Calculated properties

Formula  Space group  System  Method  Remark  Isotropic ²⁷Al hyperfine coupling a [MHz]  Axial ²⁷Al hyperfine coupling b (A∥ = a + 2b) [MHz]
wurtzite AlN  P63mc  Be on Al's site, charge 0, spin 1/2, about C3v symmetry, nucleus: Al with 4 N at 1.89 to 1.91 Å, 4.97 Å from the atom with the most spin, mean of 3 alike  HSE06 hybrid DFT  the isotropic part lacks core polarization  1.69  0.74
alpha-alumina  R-3c, no. 167  Mg_Al-Ca_Al, charge -1, spin 1/2, about C1 symmetry, nucleus: Al with 6 O at 1.82 to 1.98 Å, 1.92 Å from the atom with the most spin  HSE06 hybrid DFT  the isotropic part lacks core polarization  -16.9  0.60